Simulation summary

AgIn₂S₃I in Cm, #8 | HSE06 | calculated smallest valence-to-conduction band separation at the same k-point: 1.73 eV